Computed values

| crystal | space group | case | theory | remark | result |
|---|---|---|---|---|---|
| ScRuGe | P$\bar{6}$2m | cell and coordinates from the r²SCAN meta-GGA | r²SCAN | - | average Fermi velocity 4.58 ×10⁵ m/s |
| slab model of the monoclinic Hf$_{0.5}$Zr$_{0.5}$O$_2$ ($\bar{1}$11) surface (P21/c, free-standing, 5 cation layers) | - | 6 H$_2$O adsorbed on each side of the slab per 44 Å² cell, alternating Hf and Zr cation planes | r²SCAN+rVV10 | not checked against measurements; some molecules are loosely bound and turn easily; sensitive to the arrangement of H | out-of-plane distance between metal-ion layers 1 and 2, numbered from the termination with the higher vacuum level 3.147 angstrom; out-of-plane distance between metal-ion layers 2 and 3, numbered from the termination with the higher vacuum level 3.156 angstrom; out-of-plane distance between metal-ion layers 3 and 4, numbered from the termination with the higher vacuum level 3.155 angstrom; out-of-plane distance between metal-ion layers 4 and 5, numbered from the termination with the higher vacuum level 3.148 angstrom |
| fluorine-passivated α-Al$_2$O$_3$(0001) with 15.3 fluorine atoms per nm² | - | reaction AlI2* + F* → Al vacancy + AlFI2(g) at a top Al atom (originally bonded to 3 O and 3 F), lateral cell area of 1.37 nm² | RPBE//r²SCAN+rVV10 | not checked against measurements | energy cost of releasing the etch product from the surface into the gas phase -0.01 eV |
| SiH2(NEt2)2 adsorbed on TiN(111), with a full layer of NH in the places of the next N | - | non-dissociative adsorption, θ = 0.68 nm⁻² | r²SCAN+rVV10 | an idealized termination | net Bader charge of the adsorbate -0.01 e; change in work function on adsorption (ΔΦ) 0.32 eV |